DFT results

According to r2SCAN+rVV10, Bi₂Ni₃ [P3̄m1, no. 164] has a nearest-neighbour Ni–Ni distance of 2.42 Å and a closest Ni–Bi contact distance of 2.62 Å.
At the r2SCAN+U level, MoYBa₂O₆ [P1̄, no. 2] shows a closest Mo–O contact distance of 1.91 Å, a closest Y–O contact distance of 2.23 Å and a closest Ba–O contact distance of 2.84 Å.
According to r2SCAN, Sr₂BN₂F [Pnma, no. 62] has a closest B–N contact distance of 1.33 Å and a closest Sr–F contact distance of 2.48 Å.
At the r2SCAN level, CoMnAs [Pnma, no. 62] shows a closest Co–As contact distance of 2.31 Å and a closest Mn–As contact distance of 2.55 Å.
At the r2SCAN+rVV10 level, Ra(PF6)2 [P1] shows a closest P–F contact distance of 1.55 Å and a closest Ra–F contact distance of 2.80 Å.
At the r2SCAN level, ordered Zr₂Ge₀.₅Si₀.₅ [P4/mcc, no. 124] shows a nearest-neighbour Ge–Ge distance of 2.67 Å, a nearest-neighbour Si–Si distance of 2.67 Å and a closest Zr–Si contact distance of 2.82 Å.
At the r2SCAN level, SiO₂ [Ibam, no. 72] shows a closest Si–O contact distance of 1.61 Å.
According to r2SCAN, Fe3S [I-4] has a closest Fe–S contact distance of 2.31 Å.
At the r2SCAN level, AlInCu₂Se₄ [I4̄, no. 82] shows a closest Al–Se contact distance of 2.41 Å, a closest Cu–Se contact distance of 2.42 Å and a closest In–Se contact distance of 2.61 Å.
According to r2SCAN+rVV10, MgCdZn2Se4 [I-42m] has a closest Zn–Se contact distance of 2.46 Å, a closest Mg–Se contact distance of 2.55 Å and a closest Cd–Se contact distance of 2.63 Å.
According to r2SCAN, V₄O₉ [Pnma, no. 62] has a closest V–O contact distance of 1.58 Å.
According to r2SCAN, Y3CuGeS7 [P63] has a closest Ge–S contact distance of 2.19 Å, a closest Cu–S contact distance of 2.22 Å and a closest Y–S contact distance of 2.74 Å.
At the r2SCAN level, MgTaN2 [I41/amd] shows a closest Mg–N contact distance of 2.14 Å and a closest Ta–N contact distance of 2.14 Å.
According to r2SCAN+rVV10, Sb₂Se₃ [C2/m, no. 12] has a closest Sb–Se contact distance of 2.63 Å.
According to r2SCAN, Pt₂Hf₂Mg [P4/mbm, no. 127] has a closest Hf–Pt contact distance of 2.73 Å and a closest Mg–Pt contact distance of 2.96 Å.
According to r2SCAN, Y2Fe17C3 [R-3m] has a closest Fe–C contact distance of 1.89 Å, a nearest-neighbour Fe–Fe distance of 2.41 Å and a closest Y–C contact distance of 2.52 Å.
At the r2SCAN+rVV10 level, Sr₂P [P3̄m1, no. 164] shows a closest Sr–P contact distance of 3.00 Å.
At the r2SCAN level, NiNbP₂ [Pnma, no. 62] shows a closest Ni–P contact distance of 2.26 Å and a closest Nb–P contact distance of 2.52 Å.
According to r2SCAN+rVV10, ZnNiBa₂ [Amm2, no. 38] has a closest Ni–Zn contact distance of 2.44 Å, a closest Ba–Ni contact distance of 3.12 Å and a closest Ba–Zn contact distance of 3.28 Å.
At the r2SCAN+rVV10 level, Ir₂S₂BrCl [Pmm2, no. 25] shows a closest Ir–S contact distance of 2.33 Å, a closest Ir–Cl contact distance of 2.43 Å and a closest Ir–Br contact distance of 2.54 Å.
According to r2SCAN+rVV10, PbTlRbS₂ [C2/m, no. 12] has a closest Pb–S contact distance of 2.63 Å, a closest Tl–S contact distance of 2.91 Å and a closest Rb–S contact distance of 3.28 Å.
At the r2SCAN level, Ti₃ScN₄ [Cmmm, no. 65] shows a closest Ti–N contact distance of 2.11 Å and a closest Sc–N contact distance of 2.18 Å.
According to r2SCAN, epsilon-Bi₂O₃ has a closest Bi–O contact distance of 2.09 Å.
According to r2SCAN, β-CaB₄O₇ has a closest B–O contact distance of 1.42 Å and a closest Ca–O contact distance of 2.42 Å.
According to r2SCAN, monoclinic Ta₆S has a closest Ta–S contact distance of 2.45 Å and a nearest-neighbour Ta–Ta distance of 2.64 Å.
According to r2SCAN, Ni₂CsF₆ [Fd3̄m, no. 227] has a closest Ni–F contact distance of 1.92 Å and a closest Cs–F contact distance of 3.10 Å.
At the r2SCAN level, Cu [Fm-3m] shows a nearest-neighbour Cu–Cu distance of 2.53 Å.
At the r2SCAN+U level, Mn2VSbO6 [P21/c] shows a closest Sb–O contact distance of 1.98 Å, a closest V–O contact distance of 1.98 Å and a closest Mn–O contact distance of 2.13 Å.
At the r2SCAN level, luberoite (Pt₅Se₄) shows a closest Pt–Se contact distance of 2.44 Å.
According to r2SCAN, CaCu5-type LaCo5 [P6/mmm] has a nearest-neighbour Co–Co distance of 2.43 Å and a closest La–Co contact distance of 2.97 Å.
At the r2SCAN level, Ba₂B₁₀O₁₇ [P1̄, no. 2] shows a closest B–O contact distance of 1.35 Å and a closest Ba–O contact distance of 2.70 Å.
At the r2SCAN+U level, V₄O₇ [P1̄, no. 2] shows a closest V–O contact distance of 1.74 Å.